Q: What does r2SCAN+rVV10 give for the (110) Ba₃Sb₂O surface [No. 55] (outermost layer Ba, subsurface O, from the bulk band edges)?
A: The electron affinity is 2.9 eV.

Task: estimate the HSE06 result for the (110) LiB₁₃C₂ surface [No. 74] (outermost layer B, subsurface C, from the bulk band edges).
Answer: electron affinity 2.7 eV